orthorhombic NbMnB4 (niobium manganese boride) (Pmmm), +3% uniaxial deformation along [010]
functional: MACE-MPA-0 (machine-learned potential)
strain energy Es: 6.355 meV per atom
uniaxial stress σ (positive in tension): 8.050 GPa

tetragonal ordered Hf0.25Ti0.25Zr0.5O2 (I-42m), +2% (100) biaxial strain
functional: PET-OMAD-S+D3(BJ) (machine-learned potential)
strain energy Es: 9.779 meV per atom
avg. in-plane stress (+ = tension): 6.938 GPa

tetragonal intermetallic Nb2W2Mo (I4/mmm), biaxially strained by +4.5% in the (001) plane, cell otherwise fixed
functional: PET-OMat-S (machine-learned potential)
strain energy Es: 104.4 meV per atom
avg. in-plane stress (+ = tension): 20.18 GPa

In3GaAl2P6 (P3m1), +2.25% shear strain between [11-20] and [0001]
functional: PET-OMat-S+D3(BJ) (machine-learned potential)
strain energy Es: 1.253 meV per atom
shear stress: 0.756 GPa

monoclinic ordered Cd0.25Zn0.75S0.875Se0.125 (Cm), biaxially strained by +1.5% in the (010) plane, cell otherwise fixed
functional: Stillinger-Weber (force field)
strain energy Es: 5.203 meV per atom
avg. in-plane stress (+ = tension): 2.511 GPa

MgLa2ZrO6 (P21/c), +0.75% uniaxial strain along [100]
functional: PBEsol
strain energy Es: 0.405 meV per atom
uniaxial stress σ (positive in tension): 1.485 GPa

Mo2S3Se (P3m1), -0.5% uniaxial strain along [1-100]
functional: MACE-MPA-0+D3(BJ) (machine-learned potential)
strain energy Es: 0.371 meV per atom
uniaxial stress σ (positive in tension): -1.294 GPa

orthorhombic intermetallic NbCoAl (Amm2), -1% uniaxial deformation along [010]
functional: PET-OMat-S (machine-learned potential)
strain energy Es: 1.234 meV per atom
uniaxial stress σ (positive in tension): -2.751 GPa

Fe3GaBi (R-3m), -1.6% biaxial strain in the (0001) plane
functional: PET-OMat-S (machine-learned potential)
strain energy Es: 5.061 meV per atom
avg. in-plane stress (+ = tension): -3.367 GPa

zincblende cadmium(II) telluride (F-43m), +3.6% uniaxial deformation along [001]
functional: PET-OMat-S+D3(BJ) (machine-learned potential)
strain energy Es: 2.780 meV per atom
uniaxial stress σ (positive in tension): 0.800 GPa

cubic intermetallic ScHfFe4 (F-43m), +3% (110) biaxial strain
functional: PBEsol
remark: doubtful
strain energy Es: 20.23 meV per atom

Ga4Al2P3Sb3 (P-4m2), -2.4% uniaxial strain along [110]
functional: PBE
strain energy Es: 3.156 meV per atom
uniaxial stress σ (positive in tension): -1.590 GPa

tetragonal ordered In0.2Ga0.4Al0.4As (I-4m2), +1% (001) biaxial strain
functional: SevenNet-l3i5 (machine-learned potential)
strain energy Es: 1.309 meV per atom
avg. in-plane stress (+ = tension): 0.843 GPa

tetragonal intermetallic Cu15Al4 (P4/mmm), +4.5% (001) biaxial strain
functional: PET-OMat-S (machine-learned potential)
strain energy Es: 9.245 meV per atom
avg. in-plane stress (+ = tension): 2.036 GPa

trigonal As2Ga3P (P3m1), -3% uniaxial deformation along [1-100]
functional: GFN1-xTB (tight binding)
strain energy Es: 6.063 meV per atom
uniaxial stress σ (positive in tension): -2.772 GPa

trigonal ordered AlTe0.25Se0.25S0.5 (P3m1), +3% uniaxial deformation along [11-20]
functional: MACE-MPA-0+D3(BJ) (machine-learned potential)
strain energy Es: 3.363 meV per atom
uniaxial stress σ (positive in tension): 1.405 GPa